First-principles data

HSE06 predicts that a normal Ge-Ge bond near the interface between nitrided GeO2 and Ge(001) (z = 1.1 Å into Ge, with z = 0 at interface 2) (remark: one site in one model; shallow levels aren't counted) has a q for all EF within the Ge band gap of 0.00 e.